First-principles data

Calculations on Cr3MnP4O16 [Pm, #6] with PBE+U yield a net magnetic moment of 0.5 μB per atom.